We ran r2SCAN meta-GGA on SrAuIn4 in #63 and found that its volume is 26 Å³ per atom.
We ran r2SCAN+rVV10 on FrBiTe2 in R-3m and found that its volume is 41 Å³ per atom.
When CaAgZn11 in #12 is calculated with r2SCAN meta-GGA, the volume is 16 Å³ per atom.
We ran r2SCAN meta-GGA on Ru2PdAl3 in #123 and found that its volume is 14 Å³ per atom.